HfMoN$_{2}$ in P$\bar{6}$m2, uniaxial strain ε = -0.8% along [1$\bar{1}$00] by LDA => D(E) averaged from about 0.2 eV below to about 0.2 eV above E$_{F}$ 0.422 states/eV per atom
IrNi$_{7}$Si$_{4}$ in P$\bar{3}$m1 by WC => D(E) averaged from about 0.4 eV below to about 0.4 eV above E$_{F}$ 0.515 states/eV per atom